Computed values

monoclinic Hf2Sn2S3Te3Se2 (Pm, #6); revPBE; theoretical band gap: 0.00 eV
InAl2PAs2 (I-4m2); DFT-PBEsol; transverse speed of sound in a polycrystal: 2.954 km/s; elastic Debye temperature: 341.8 K
Cr4S3OBr4, free-standing 2D crystal; rev-vdW-DF2 (remark: doubtful: it includes the strain energy of another functional's geometry); energy of mixing from CrSBr and CrOBr as such sheets: 70.16 meV/atom
α-CsPbCl3; rSCAN (remark: doubtful: it includes the strain energy of another functional's geometry); formation energy: -1.74 eV per atom